Crystal, Case, Method, Remark, "Lowest segregation energy E_seg,min with respect to the most stable solute site in bulk Ru (negative if bound) [eV]"
Ta at the Σ7 (21-30)[0001] STGB in hcp Ru, 1.64 solute atoms per nm², RPBE, the same calculation in r2SCAN missed its lab check, -0.97